DFT results

crystal & space group & case & method & remark & algebraically smallest eigenvalue of P_ij, the elastic dipole tensor, in the 0 charge state (positive if the crystal expands) [eV] & intermediate principal elastic dipole component, charge 0 (sign convention: positive = expansive) [eV] & P_1 in the 0 charge state (elastic dipole principal values ordered P_1 ≥ P_2 ≥ P_3, positive for dilatation of the crystal) [eV] \\
\hline
wurtzite ZnO & P6_3mc, #186 & point defect Rh_Zn, most stable geometry for each charge state & DD-r2SCAN & not checked against measurements & 5.5 & 5.9 & 5.9 \\